Simulation summary

r2SCAN+rVV10//rev-vdW-DF2 predicts that the elementary step SiCl4* → SiCl3* + Cl* on the Rh-precovered (20.2 per nm²) Si-terminated RhSi(011) surface of MnP type, axes b < a < c (1.58 nm² of surface per periodic cell) (remark: the same calculation in rev-vdW-DF2 missed its lab check on clean surfaces' barriers; the saddle is mainly another motion than the bond's breaking) has an intrinsic activation energy of the surface step, from the adsorbed reactant of 0.17 eV and a TS energy vs. gas-phase reactant of -0.91 eV.
rev-vdW-DF2 gives the reaction Rh(C2H4)2(acac)* → Rh(CH3C(O)CHC(CH2)O)(C2H4)2* + H* on Rh(111) precovered with 15.9 Zn per nm² (1.57 nm² cell, acac: acetylacetonate) (remark: this method missed its lab check on clean surfaces' barriers) an intrinsic activation energy of the surface step, from the adsorbed reactant of 1.51 eV and a TS energy vs. gas-phase reactant of 0.71 eV.
rev-vdW-DF2 gives the reaction RuO4* → RuO3* + O* on Ru(10-15) precovered with 8.9 CO per nm² (1.35 nm² cell) (remark: this method missed its lab check on clean surfaces' barriers; the layer rearranges into a higher form than its reference, and a lower one may exist; the barrier may be too high, as the path starts above the reactants' lowest state; the search may have missed a lower arrangement of the layer; the saddle is mainly another motion than the bond's breaking) an intrinsic activation energy of the surface step, from the adsorbed reactant of 0.27 eV.
rev-vdW-DF2 predicts that SiH3N(CH3)2* dissociation to N(CH3)2* and SiH3* on the Si-terminated NbSi2(10-12) surface at a precoverage of 9.1 Cl nm⁻² (1.53 nm² of surface per periodic cell) (remark: this method missed its lab check on clean surfaces' barriers; the surface itself rearranges; an adsorbed state may be short-lived; the layer has a lower arrangement that the search missed; the layer rearranges into a higher form than its reference, and a lower one may exist; the search may have missed a lower arrangement of the layer; may include a further rebuilding of the surface) has an intrinsic activation energy of the surface step, from the adsorbed reactant of 1.16 eV.
optB88-vdW//rev-vdW-DF2 gives the surface reaction CH2NHC_ads → CHNHC_ads + H_ads on CoSi2(110), Co/Si termination (remark: the same calculation in rev-vdW-DF2 missed its lab check) an intrinsic activation energy of the surface step, from the adsorbed reactant of 0.63 eV.
RPBE//rev-vdW-DF2 gives the reaction Ru(acac)3* → Ru(CH3C(O)CC(CH3)O)(acac)2* + H* on Al-terminated RuAl(100) precovered with 14.9 Al per nm² (1.61 nm² cell, acac: acetylacetonate) (remark: the barrier may be far too high, as the path may not begin at the reactant's lowest pose; the layer is metastable; the barrier may be too low, as DFT didn't follow the whole path) an intrinsic activation energy of the surface step, from the adsorbed reactant of 1.52 eV and a TS energy vs. gas-phase reactant of 0.73 eV.
r2SCAN+rVV10//rev-vdW-DF2 predicts that the reaction MoF6* → MoF5* + F* on Mo(110) precovered with 10.7 CO per nm² (1.12 nm² cell) (remark: the same calculation in rev-vdW-DF2 missed its lab check on clean surfaces' barriers) has an intrinsic activation energy of the surface step, from the adsorbed reactant of 0.25 eV.
rev-vdW-DF2 predicts that the reaction Hf(CH3O)(MeCp)2(CH3)(NH)* → Hf(CH3O)(MeCp)2(NH)* + CH3* on Hf/N-terminated HfN(100) (remark: this method missed its lab check) has an intrinsic activation energy of the surface step, from the adsorbed reactant of 0.39 eV.
r2SCAN+rVV10//rev-vdW-DF2 gives the reaction CH2C* → CH2* + C* on Ir(100) (remark: the same calculation in rev-vdW-DF2 missed its lab check) an intrinsic activation energy of the surface step, from the adsorbed reactant of 1.43 eV.
rev-vdW-DF2 predicts that the reaction H2* → 2 H* on Ni/Si-terminated NiSi(111) precovered with 1.9 (EtCp) per nm² (1.54 nm² of surface per periodic cell) (remark: this method missed its lab check on clean surfaces' barriers) has an intrinsic activation energy of the surface step, from the adsorbed reactant of 0.29 eV and a reverse activation barrier from the separately adsorbed products of 1.39 eV.
r2SCAN+rVV10//rev-vdW-DF2 gives CH4(ads) → CH3(ads) + H(ads) on Al-terminated Al3Ta(110) at a CH3 precoverage of 8.6 nm⁻² (1.4 nm² of surface per periodic cell) (remark: the same calculation in rev-vdW-DF2 missed its lab check on clean surfaces' barriers; the layer has a lower arrangement that the search missed; the layer rearranges into a higher form than its reference, and a lower one may exist) an intrinsic activation energy of the surface step, from the adsorbed reactant of 2.43 eV, a TS energy vs. gas-phase reactant of 2.29 eV and a ΔE_TS relative to the clean surface (gas-phase reference for both) of 0.68 eV.
r2SCAN+rVV10//rev-vdW-DF2 predicts that the reaction CH2OH* → CH2* + OH* on Mo/Si-terminated tetragonal MoSi2(110) (remark: the same calculation in rev-vdW-DF2 missed its lab check) has an intrinsic activation energy of the surface step, from the adsorbed reactant of 0.48 eV.
RPBE//rev-vdW-DF2 gives the reaction SiH4* → SiH3* + H* on Co/Si-terminated CoSi(100) precovered with 4.3 PF3 per nm² (1.17 nm² cell) an intrinsic activation energy of the surface step, from the adsorbed reactant of 0.19 eV, a reverse activation barrier from the separately adsorbed products of 0.07 eV and a TS energy vs. gas-phase reactant of -0.02 eV.
rev-vdW-DF2 predicts that the reaction SiHCl3* → SiCl3* + H* on Si-terminated tetragonal WSi2(112) precovered with 4.8 CH3 per nm² (1.24 nm² cell) (remark: this method missed its lab check on clean surfaces' barriers; the layer rearranges into a higher form than its reference, and a lower one may exist) has an intrinsic activation energy of the surface step, from the adsorbed reactant of 1.53 eV and a TS energy vs. gas-phase reactant of 1.26 eV.
r2SCAN+rVV10//rev-vdW-DF2 predicts that the reaction AlH(N(CH3)3)* → AlH* + N(CH3)3* on Al/Cu-terminated θ-CuAl2(101) (remark: the same calculation in rev-vdW-DF2 missed its lab check) has an intrinsic activation energy of the surface step, from the adsorbed reactant of 0.91 eV.
rev-vdW-DF2 gives the reaction SiH2SiH2* → 2 SiH2* on Si-terminated ZrSi2(021) (axes c < a < b) (remark: this method missed its lab check; a much lower path may exist) an intrinsic activation energy of the surface step, from the adsorbed reactant of 1.56 eV.